Computed values

Within r²SCAN+rVV10 with HSE06 band edges, a Fe dopant on a Zn site in Cd4 Se5 Zn1 in R3m is found to have a ZPL (e⁻ capture at q = +1) of 0.95 eV, a relaxation energy for electron capture in charge state +1 of 0.24 eV, an avg. phonon energy (e⁻ capture at q = +1) of 22 meV, a lower bound on the Huang–Rhys factor S for electron capture in charge state +1 of 10.7, a classical barrier for electron capture by multiphonon emission at a center of charge +1 of 0.53 eV and a free-to-bound emission peak (radiative electron capture, initial q = +1) of 0.71 eV.